{"formula": "Ag-doped Σ19(331)[1-10] symmetric tilt GB of fcc Cu", "case": "substitutional at the most compressed Cu site, one solute per 1.11 nm²", "xc": "DFT (r2SCAN)", "remark": "this method missed its lab check", "impurity segregation energy with respect to the substitutional position in bulk Cu (negative = attractive) [eV]": 0.18}